Simulation summary

## a-SiO2 with a low mass density, one Ne atom, transition-state structure in the ring of 9 Si and 9 O forming one cell's limiting constriction, whose centre lies 2.68 Å from the nearest atom of the undistorted network, shortest contact 2.74 Å from guest Ne to host O
r2SCAN+rVV10 results
remark: the glass is a bond-switching model
harmonic wavenumber of the guest with the glass held still (highest mode): 140 cm-1
harmonic wavenumber of the guest with the glass held still (2nd highest mode): 40 cm-1